Simulation summary

Compound	Space group	System	Functional	Remark	Result
alpha-quartz SiO2	P3221	Hf on Si's site next to S on O's site, in its lowest form at each charge	DFT (r2SCAN)	the supercell may bias an open shell's anisotropy; not checked against measurements	slope of defect formation energy vs. (001) biaxial tensile strain, charge state +1, Fermi level at VBM -105 meV/%; dE_f/dε for uniaxial stress ∥ [100] (ε > 0 in tension, q = +1, EF = E_VBM, min. over orientations) -95 meV/%; formation energy change per unit tensile strain under [100] uniaxial stress, highest value over orientations, q = +1, EF at the valence band maximum 49 meV/%
rutile germania	P4_2/mnm	substitutional Os impurity at the Ge site, global-minimum configuration found for each charge state	hybrid DFT (HSE06)	the spin is unsure; the supercell may bias an open shell's anisotropy; not checked against measurements	slope of defect formation energy vs. (001) biaxial tensile strain, charge state +1, Fermi level at VBM -72 meV/%; slope of defect formation energy vs. tensile strain, uniaxial stress along [100], charge +1, Fermi level at the valence band edge -20 meV/%